Calculated properties

Q: What does optB86b-vdW on r2SCAN geometries give for Ag on Ti's site in TiSi2 in Fddd (rich limits set by the pure elements or spontaneous vacancies, ignoring other compounds) (remark: not checked against measurements)?
A: The Ag impurity formation energy in the Ti-rich limit, referenced to bulk Ag is 3.41 eV and the Ag impurity formation energy in the Si-rich limit, referenced to bulk Ag is 1.76 eV.

Q: What does rev-vdW-DF2 give for a parallel bilayer of MoS2 sliding from AbA BcB to AbA CaC stacking (under a vertical pressure of 1 GPa, sites lettered from the bottom, anions in capitals) (remark: not checked against measurements; sensitive to the choice of valence shells)?
A: The EDW (shear wall, FK model) is 1.126 eV/nm, the tensile domain-wall energy per unit length in the FK model is 1.819 eV/nm and the tensile domain-wall width w from the Frenkel-Kontorova (FK) model is 5.27 nm.

In the lab, Si (Fd-3m) shows a defect level above the valence band of 0.55 eV (for Cd, acceptor) and a defect level below the conduction band of 0.45 eV (for Cd, acceptor).
Q: What does DD-RSH-CAM give for the Cd_Si defect in Si (silicon)?
A: The (0/1+) CTL above the VBM is 0.24 eV, the donor ionization energy (0/1+) is 0.84 eV, the acceptor ionization energy (1-/0) is 0.56 eV and the (1-/0) CTL below the CBM is 0.53 eV.

Task: estimate the PBEsol result for Ge migration by the interstitial mechanism in C in Fd-3m (path: the lowest for long-range travel, charge 0) (remark: a change of spin could lower the barrier; the same calculation in r2SCAN missed its lab check).
Answer: pressure derivative of the migration barrier, dE_m/dP 1.2 Å³, minimum ∂Em/∂ε_biax over orientations, (001) plane, tensile strain positive -377 meV/%, maximum ∂Em/∂ε_biax over orientations, (001) plane, tensile strain positive 227 meV/%, min. dE_m/dε over orientations (uniaxial stress ∥ [110], tensile ε > 0) -347 meV/% and largest (most positive) strain coefficient of the migration energy among orientations, under uniaxial tension along [110] 288 meV/%

Task: estimate the r2SCAN-D4//ωB97X-D3(BJ) result for the gas-phase dissociative electron attachment e⁻ + CuCp(PMe3) → Cu(PMe3) + Cp⁻ (remark: not checked against measurements).
Answer: 0 K thermochemical threshold energy 2.00 eV

Q: What does r2SCAN+rVV10 give for the reaction Si-O + NH3 → Si-NH2 + H-O of one molecule with one Si-O bond in amorphous SiO2 structure of typical density obtained via bond-switching moves (one site chosen for a low-lying TS, d(Si–O) = 1.63 Å, ∠Si–O–Si = 133°, 4 O on the attacked Si, 2 Si on the leaving O) (remark: the glass is a bond-switching model)?
A: The zero-point energy (ZPE) contribution to the transition state energy, referenced to the isolated molecule and the empty glass is 0.06 eV and the ZPE-corrected minus uncorrected reaction energy (both measured from the free gas and the empty glass) is 0.08 eV.

Task: estimate the r²SCAN result for a Si dangling bond (backed by one Ge, one O and one Si) near the interface of HfO2/SiO2 on Si0.75Ge0.25(001) strained to Si (0.6 Å into the Si0.75Ge0.25 from interface 1, the upper (001) face of Si0.75Ge0.25 against SiO2, total charge 0, reaction: Si• + H2 → Si-H + H) (remark: one path at one site in one model; the released atom ends up bonded, not free; the same calculation in HSE06 missed its lab check).
Answer: energy barrier from the initial state to the transition state 0.81 eV

Task: estimate the r²SCAN result for Si3Ge (P-4m2) doped with tin to 2.5×10²⁰ cm⁻³ (2.08% of the germanium sites) (ordered alloy, neutral dopants in a periodic supercell, undoped r2SCAN lattice parameters, without SOC) (remark: not checked against measurements).
Answer: host-band free-carrier density normalised to the dopant density 0.00

Q: What does rev-vdW-DF2 on r2SCAN+rVV10 geometries give for one He atom in HfAl2O5 (amorphous) (at one cell's limiting aperture, a ring window of 2 Al, 3 Hf and 5 O atoms, centered 1.63 Å from the closest atom of the undeformed glass, nearest contact He–O 1.99 Å) (remark: not checked against measurements; a learned potential made the glass)?
A: The activation energy for permeation, from the gas phase to the top of the easiest path through the glass is 1.70 eV and the migration barrier from the lowest-energy site to the highest saddle point on the most favorable path through the glass is 1.37 eV.

Q: What does ωB97M-V//ωB97X-D3(BJ) give for the unimolecular gas-phase decomposition of the rearranged CoCl2Br monocation to CoClBr⁺ + Cl (remark: not checked against measurements)?
A: The energy of dissociation at 0 K is 2.18 eV.

Task: estimate the TASK on r2SCAN geometries result for Si3Ge (P-4m2) doped with 7.5×10²⁰ cm⁻³ phosphorus (6.25% of the Ge sites) (ordered alloy, neutral dopants in a periodic supercell, undoped r2SCAN lattice parameters, without SOC) (remark: the same calculation in HSE06 missed its lab check).
Answer: optical effective mass along the c axis (undoped host, rigid bands, same electron concentration) 0.404 m_e and free-carrier optical mass for light polarized perpendicular to c (rigid-band host, equal electron concentration) 0.450 m_e

Task: estimate the HSE06 result for La3ZrSb5 in P63/mcm (r2SCAN structure) (remark: without dispersion, so weakly bound layers or chains may lie too far apart).
Answer: Sharvin conductance per unit area through the (0001) plane 0.298 ×10¹⁵ S/m², Sharvin conductance per unit area through the (10-10) plane 0.142 ×10¹⁵ S/m², Sharvin conductance per unit area through the (11-20) plane 0.144 ×10¹⁵ S/m² and Sharvin conductance per unit area through the (10-11) plane 0.267 ×10¹⁵ S/m²

Task: estimate the r2SCAN+rVV10 result for the hydroxylated (010) face of beta-Ga2O3, bearing 5.8 terminal and 5.8 bridging OH per square nanometer, onto which 2.9 HCl per square nanometer have been adsorbed (lateral cell area of 1.37 nm²) (remark: from a provisional projection).
Answer: average ICOHP of the H-O bonds for added H coordinated to 1 O -8.79 eV and ICOBI-derived mean bond order of H–O bonds formed by added H having 1 O in the first coordination shell 0.69

Q: What does PBE0-D3(BJ) give for the gas-phase reaction ZrCp2Cl2 + NH3 → ZrCpCl2(NH2) + CpH?
A: The magnitude of the imaginary vibrational frequency at the first-order saddle point is 682 cm-1, the length of the N-H bond being cleaved at the first-order saddle point is 1.558 angstrom, the length of the Zr-C bond being cleaved at the first-order saddle point is 3.873 angstrom, the C···H separation in the TS structure for the nascent bond is 1.245 angstrom and the Zr···N separation in the TS structure for the nascent bond is 2.134 angstrom.

Q: What does transition-state theory on rev-vdW-DF2//r2SCAN+rVV10 give for the reaction Hf(NEtMe)4 → C12H31HfN4* + H* (by C-H scission; Hf(NEtMe)4 = tetrakis(ethylmethylamido)hafnium) at a full inhibitor layer of aniline (bound by aniline → C6H6N* + ½ H2; 2.0 per nm²), less one molecule per cell, on bare W(110) (1.48 nm² cell, gas at 10 Pa) (remark: not checked against measurements; an unconfirmed saddle; with estimated vibrations)?
A: The Arrhenius parameter Ea for the rate constant from the adsorbed state at 250 °C is 0.29 eV, the log10 of the rate constant from the adsorbed state in s⁻¹ at 250 °C is 10.3, the decadic logarithm of the reverse reaction rate constant, k in s⁻¹, at 250 °C is 4.0 and the decadic logarithm of the reaction probability per incident molecule at 250 °C is 0.0.

Task: estimate the r²SCAN result for O vacancy with 2 added H atoms near the amorphous SiO2/amorphous InGaZnO4 interface (1.6 Å into the a-SiO2 from interface 1) (remark: one site in one model; shallow levels aren't counted; the passivant doesn't stay bonded at the defect; includes a wider rearrangement of the stack; its depth differs with its charge).
Answer: equilibrium charge state for EF = E_VBM of a-InGaZnO4 4 e and q(EF = E_CBM), a-InGaZnO4 2 e

Task: estimate the RPBE//rev-vdW-DF2 result for the reaction CH3CH* → CH3* + CH* on Ru(10-11).
Answer: intrinsic activation energy of the surface step, from the adsorbed reactant 1.00 eV

Q: What does r2SCAN + T-matrix and Boltzmann transport give for the As_Hf defect in monoclinic hafnium oxide in P2_1/c (q = -1, defect density 1×10²⁰ cm⁻³, without phonon-carrier scattering) (remark: this method missed its lab check on dopants that give free carriers; the host's anharmonic force constants fit less well than usual)?
A: The average defect scattering rate of 1.5 THz phonons from mass contrast alone is 0.37 ns⁻¹, the average defect scattering rate of 2 THz phonons from mass contrast alone is 1.2 ns⁻¹, the average defect scattering rate of 3 THz phonons from mass contrast alone is 7.9 ns⁻¹, the average defect scattering rate of 4 THz phonons from mass contrast alone is 30 ns⁻¹, the average defect scattering rate of 6 THz phonons from mass contrast alone is 44 ns⁻¹ and the average defect scattering rate of 8 THz phonons from mass contrast alone is 46 ns⁻¹.

Task: estimate the rev-vdW-DF2 result for the reaction CCHCHCHCC* → CCCHCHCC* + H* on Mo(321).
Answer: transition-state C–H bond length for the bond being broken 1.71 angstrom, modulus of the imaginary harmonic frequency of the transition structure on a rigid slab 1075 cm-1, net QTAIM charge on the adsorbate in the transition state -2.88 e and ZPE correction to the forward barrier -0.19 eV

Q: What does PBE0-D3(BJ)//ωB97X-D3(BJ) give for the gas-phase dissociative electron attachment e⁻ + HfCl2(OiPr) → HfCl2⁻ + OiPr (remark: not checked against measurements)?
A: The 0 K thermochemical threshold energy is 4.01 eV.

Q: What does LDA give for wurtzite GaN co-doped with Ca (16.7% of cation sites) and Ti (16.7% of cation sites) ((0001) film, 0% epitaxial strain, one Ga32Ca8Ti8N48 SQS supercell) (remark: not checked against measurements)?
A: The lattice constant a is 3.270 angstrom and the c-axis lattice parameter is 5.194 angstrom.

Q: What does HSE06 on r2SCAN+rVV10 geometries give for the P21/c monoclinic phase of ZrO2 with Be dopants at 6.25% of cation sites and charge-neutralizing O vacancies at 3.12% of sites (fully relaxed Zr30Be2O62 supercell, one special quasi-random structure) (remark: not checked against measurements)?
A: The energy relative to the polar orthorhombic Pca2_1 phase is -71.0 meV per formula unit.

Task: estimate the PBEsol + Landauer transport result for the asymmetric 27.8° grain boundary (2 -8 7)/(-10 4 1) (Σ13) in fluorite AuAl2 (remark: the same calculation in r2SCAN missed its lab check on pure metals' clean boundaries; may depend on the cell's size; may not be converged).
Answer: specific resistance 0.973 fΩ m², mean electron reflectance with the (2 -8 7) grain as the incident side 41.0 %, mean electron reflectance with the (-10 4 1) grain as the incident side 42.7 % and Landauer conductance per unit area 0.4305 ×10¹⁵ S/m²

Task: estimate the RPBE//rev-vdW-DF2 result for the splitting of CHNH* into CH* and NH* on the NbSi2(10-12) surface with silicon as the outermost layer (remark: not checked against measurements; the surface itself rearranges).
Answer: reaction energy for separately adsorbed reactants and products -1.06 eV